Simulation summary

crystal & space group & system & functional & remark & result \\
\hline
Rh4CuAl5 & P4/mmm & +2.4% (001) biaxial strain, out-of-plane dimension fixed & PBEsol & - & energy relative to the unstrained structure 19.58 meV atom⁻¹; mean biaxial stress (tension positive) 9.548 GPa \\
CuGePS & R3m & applied [0001]–[1-100] shear of +1.5% & PET-OMAD-S (machine-learned potential) & - & energy relative to the unstrained structure 0.453 meV atom⁻¹; shear stress 0.515 GPa \\
Ca3GeO & Imma & +2% uniaxial strain along [100] & PBEsol & - & energy relative to the unstrained structure 2.992 meV atom⁻¹; uniaxial stress (tension positive) 2.312 GPa \\
HfSi4C4Sn & Cm & biaxial ε∥ = -3%, (001) plane & PET-MAD-S 1.6 (machine-learned potential) & - & energy relative to the unstrained structure 25.27 meV atom⁻¹; mean biaxial stress (tension positive) -9.995 GPa \\
InGaB4As6 & Cm & uniaxial strain ε = -2% along [001] & PBEsol & - & energy relative to the unstrained structure 4.211 meV atom⁻¹; uniaxial stress (tension positive) -3.915 GPa \\
Ru2NiAl & Fm-3m & biaxial ε∥ = +1%, (001) plane & PET-OMat-S (machine-learned potential) & - & energy relative to the unstrained structure 1.198 meV atom⁻¹; mean biaxial stress (tension positive) 1.478 GPa \\
D019 WCo3 & P63/mmc & +1.6% biaxial strain in the (10-10) plane, other dimensions held & PET-OMat-S (machine-learned potential) & - & energy relative to the unstrained structure 10.53 meV atom⁻¹; mean biaxial stress (tension positive) 8.807 GPa \\
brookite (titania) & - & uniaxial strain ε = +0.75% along [100] & PET-MAD-S 1.6+D3(BJ) (machine-learned potential) & - & energy relative to the unstrained structure 0.351 meV atom⁻¹; uniaxial stress (tension positive) 1.426 GPa \\
laitakarite (Bi4Se3) & - & uniaxial strain ε = +2.4% along [11-20] & rVV10 & - & energy relative to the unstrained structure 2.431 meV atom⁻¹; uniaxial stress (tension positive) 1.051 GPa \\
Mn5Ni & Amm2 & +3% uniaxial strain along [010] & MEAM (force field) & - & energy relative to the unstrained structure 4.027 meV atom⁻¹; uniaxial stress (tension positive) 3.333 GPa \\
Co6PtNi & C2/m & +2.4% strain along [100], no Poisson relaxation & EAM (force field) & - & energy relative to the unstrained structure 5.095 meV atom⁻¹; uniaxial stress (tension positive) 5.796 GPa \\
Ga2Al5Sb7 & R3m & biaxial ε∥ = +2%, (0001) plane & SevenNet-l3i5 (machine-learned potential) & - & energy relative to the unstrained structure 5.445 meV atom⁻¹; mean biaxial stress (tension positive) 1.441 GPa \\
CuMnO2 & P-1 & uniaxial strain ε = -1% along [100] & SevenNet-0 (machine-learned potential) & - & energy relative to the unstrained structure 0.489 meV atom⁻¹; uniaxial stress (tension positive) -1.343 GPa \\
VMn2Si & P4/mmm & biaxial ε∥ = +3%, (001) plane & CHGNet 0.3.0 (machine-learned potential) & - & energy relative to the unstrained structure 6.220 meV atom⁻¹; mean biaxial stress (tension positive) 3.365 GPa \\
CaMgCo4 & F-43m & +1.5% strain along [001], no Poisson relaxation & PET-OMat-S (machine-learned potential) & - & energy relative to the unstrained structure 1.290 meV atom⁻¹; uniaxial stress (tension positive) 1.849 GPa \\
Ta7Mo & R-3m & uniaxial strain ε = +3.6% along [1-100] & PET-OMat-S (machine-learned potential) & - & energy relative to the unstrained structure 7.354 meV atom⁻¹; uniaxial stress (tension positive) 3.856 GPa \\
Hf5Cd4Al & P4/mmm & +0.5% biaxial strain in the (001) plane & PET-MAD-S 1.6 (machine-learned potential) & - & energy relative to the unstrained structure 0.538 meV atom⁻¹; mean biaxial stress (tension positive) 0.855 GPa \\
Cd5S3Te2 & Imm2 & +1.5% biaxial strain in the (010) plane, other dimensions held & PBEsol & - & energy relative to the unstrained structure 3.731 meV atom⁻¹; mean biaxial stress (tension positive) 1.619 GPa \\
W3CrB4 & Imm2 & uniaxial strain ε = -1.5% along [100] & MACE-MPA-0 (machine-learned potential) & - & energy relative to the unstrained structure 3.111 meV atom⁻¹; uniaxial stress (tension positive) -6.719 GPa \\
SrCuO2 & Cmcm & +2% strain along [010], no Poisson relaxation & MACE-MPA-0 (machine-learned potential) & - & energy relative to the unstrained structure 2.684 meV atom⁻¹; uniaxial stress (tension positive) 3.062 GPa \\
PtAuAg2 & R-3m & -1.2% uniaxial strain along [0001] & PBEsol & doubtful & energy relative to the unstrained structure 1.407 meV atom⁻¹ \\
Cr6FeCoB4 & Amm2 & +1.6% (001) biaxial strain, out-of-plane dimension fixed & PET-OMat-S (machine-learned potential) & - & energy relative to the unstrained structure 8.680 meV atom⁻¹; mean biaxial stress (tension positive) 9.056 GPa \\
B1 cadmium(II) sulfide & - & biaxial ε∥ = -3%, (110) plane & r²SCAN & - & energy relative to the unstrained structure 17.78 meV atom⁻¹; mean biaxial stress (tension positive) -4.562 GPa \\
ZrTiVN3 & P3m1 & biaxial ε∥ = +0.8%, (0001) plane & PET-OMat-S (machine-learned potential) & - & energy relative to the unstrained structure 1.185 meV atom⁻¹; mean biaxial stress (tension positive) 2.481 GPa \\